Calculated properties

- ZrCdMg2 (space group P4/mmm): r²SCAN volume 21.3 Å³/atom
- Br3 Pb1 Tl1 (space group R$\bar{3}$c): r²SCAN volume 38.0 Å³/atom
- Al1 H1 S1 (space group P$\bar{6}$m2): WC volume 11.0 Å³/atom
- Ge4 Pd1 Pt3 (space group Pm): PET-OMat-S (machine-learned potential) volume 16.8 Å³/atom